First-principles data

crystal; space group; system; functional; remark; result
nickel monoaluminide; Pm-3m, No. 221; unsupported (111) film with a thickness of 0.74 nm, made, 9 atomic layers thick, Al-terminated top and bottom, top side covered with 7.1 ordered N adatoms per nm²; DFT (r2SCAN); this method missed its lab check on elements' work functions; WF (avg. of top and bottom faces) 4.28 eV
Pca2_1 ZrO2:(La,Ge) with 12.5% La and 6.25% Ge on the cation sublattice and 3.12% charge-compensating V_O on the O sublattice; -; 0 GPa, Zr26La4Ge2O62 quasirandom supercell, single configuration; r2SCAN+rVV10; "the polar phase is strongly distorted; a more distorted form of the stress-free polar phase is lower"; "effective coordination number of lanthanum 6.8; average first-shell bond length of La 2.413 angstrom; effective coordination number of zirconium 6.3; average first-shell bond length of Zr 2.134 angstrom; effective coordination number of germanium 4.4; average first-shell bond length of Ge 1.825 angstrom"
reaction AlH2(acac)* → AlH(acac)* + H* on Al-terminated RuAl(100); -; acac: acetylacetonate; harmonic transition-state theory on optB88-vdW//rev-vdW-DF2; the same calculation in rev-vdW-DF2 missed its lab check on barriers; "log10 of the forward rate coefficient in s⁻¹ at 200 °C 7.8; log10 of the forward rate coefficient in s⁻¹ at 300 °C 8.8; log10 of the forward rate coefficient in s⁻¹ at 400 °C 9.5; lg(k_rev/s⁻¹) at 300 °C, site-normalised, unit coverages 9.9; base-10 logarithm of the reactive sticking coefficient at 300 °C 0.0"
clean Cu(111) surface; -; C atom (bonded to 3 H and C) of intact adsorbed BuNH2, adsorbed at an areal density of 1.14/nm²; RPBE ΔSCF on r2SCAN+rVV10 geometries; "its lab check passed, but had no case like this; the hole is probably overscreened in this small cell"; carbon 1s electron binding energy below the Fermi level after calibration against a single experimental peak 285.00 eV
polar orthorhombic (Pca21) Hf0.5Zr0.5O2 with Gd on 6.25% of the cation sites, Si on 3.12% of the cation sites and compensating vacancies on 1.56% of the O sites; -; stress-free, one quasi-random Zr15Hf14Gd2SiO63 cell, uniform polarization reversal through the tetragonal structure; DFT (LDA); "the same calculation in r2SCAN+rVV10 missed its lab check; real films switch at far lower fields"; "intrinsic E_c from the steepest slope of the path (forward) 10.9 MV/cm; E_c (intrinsic, max. path slope, backward) 6.8 MV/cm"
Pca2_1 HfO2:(Y,Sc) with 3.12% Y and 3.12% Sc on the cation sublattice and 1.56% charge-compensating V_O on the O sublattice; -; σ = 0, Hf30YScO63 SQS (one configuration), homogeneous P reversal through P4_2/nmc; r2SCAN+rVV10; "this method missed its lab check; real films switch at far lower fields"; "intrinsic E_c from the steepest slope of the path (forward) 15.8 MV/cm; E_c (intrinsic, max. path slope, backward) 14.8 MV/cm"
Ta4N5; I4/m, No. 87; cobalt diffusing interstitially; HSE06 on r2SCAN geometries; "not checked against measurements; a lower path may be missing; a hybrid on so coarse a k-mesh is unreliable in a metal"; migration energy for three-dimensional diffusion 5.18 eV
aluminum-doped 4H-SiC (P6_3mc) with [Al_Si] = 7.6×10²⁰ cm⁻³ (1.56% of that sublattice); -; neutral dopants periodically arranged on hexagonal sites (4 C neighbors, symmetry 3m), undoped lattice constants from r2SCAN, SOC omitted; TASK on r2SCAN geometries; "not checked against measurements; another form is close in energy, and other methods may prefer it"; "zone-folding-corrected Fermi velocity ratio v_F(doped)/v_F(undoped band) 0.94; retained spectral weight (unfolded band, Fermi surface) 85 %; projection of the band onto Al atoms at the Fermi surface 1.9 %; projected weight of the undoped band on the atom to be replaced, at the Fermi surface 0.4 %"
interstitial O atom at the (101) twin interface of TiSi2 (C54); -; one solute atom per 0.80 nm², Miller indices for the setting with short a, intermediate b and long c; DFT-PBEsol; not checked against measurements; Rice-Wang change in work of separation per solute atom, solute at its most stable site on either fracture surface (negative if embrittling) -2.79 eV
Y–Ag pair (neutral atoms, isolated); -; lowest unrestricted SCF solution located; scalar-relativistic PBE0; unlike r2SCAN's; 2M_S at R = 0.5 Å 2
a-Si3N4 with an areal density of 4.3 per nm² for NH2 and 4.3 per nm² for NH; -; "reaction [CH3O3S]* + Hf(NMe2)4 → NMe2* + [CH3O3S]Hf(NMe2)3 (Hf(NMe2)4 = tetrakis(dimethylamido)hafnium) at a full inhibitor layer of methanesulfonic acid (bound by MeSO3H + NH2* → CH3SO3* + NH3; 3.4 per nm²), 10 Pa gas pressure, 1.16 nm² cell"; transition-state theory on optB88-vdW//r2SCAN+rVV10; "not checked against measurements; a higher saddle may lie on the way; an unconfirmed saddle; its edge-sharing tetrahedra may be unusually reactive; one patch of a glass that a learned potential made; the slab has a lower form; with estimated vibrations"; log10 of the rate constant from the adsorbed state in s⁻¹ at 250 °C -22.7
hexagonal La2O3; P-3m1; Y on La's site, net spin 1 μB at charge +1 and 0 μB at charge 0; HISS; such values missed their lab check; full width at half maximum of the emission band at 0 K for electron capture at charge +1 0.46 eV
gas-phase dissociation SeH(NEtMe)⁻ (in loosely held pieces) → Se(NEtMe)⁻ + H; -; -; ωB97M-V//ωB97X-D3(BJ); not checked against measurements; reaction energy for dissociation at 0 K 1.76 eV
1L-SnSe in the SnS-type phase; -; +4% biaxial strain, nonpolar reference structure in the polar cell; r2SCAN+rVV10; not checked against measurements; ΔE vs. the polar structure 198.42 meV per 4-atom cell
H3PO4-facilitated water attack on cluster-modeled SiO2 (Si(OH)3-OSiF3) with Si-O bond rupture in an aqueous medium; -; plus 3 explicit H2O, etchant conc. 1 M, proceeding associatively; ωB97M-V/C-PCM//B3LYP-D4; this method missed its lab check; "largest free energy barrier at 25 °C measured from the reactants or any preceding minimum 86.4 kJ/mol; log10 of the per-bond transition state theory rate in s⁻¹ at 25 °C in 1 M etchant -2.3"
OH/Si(111):Cl, with each top-layer Si bonded to a single Cl; -; not dissociated, surface concentration 0.87E14 cm-2; r2SCAN+rVV10; -; "surface distortion energy 1.49 eV; deformation energy of the adsorbate 0.01 eV; interaction energy of adsorbate and substrate frozen in their adsorbed geometries -3.43 eV; non-local van der Waals contribution to the adsorption energy -0.14 eV; ΔZPVE upon adsorption 0.14 eV; maximum harmonic frequency of the adsorbate 3440 1/cm"